First-principles data

DFT (PBE) gives a neutral vacant vanadium site in 211 MAX phase AlV2C (32-atom supercell, referenced to the pure elements) (remark: doubtful: it includes the strain energy of another functional's geometry) a formation energy of 3.67 eV.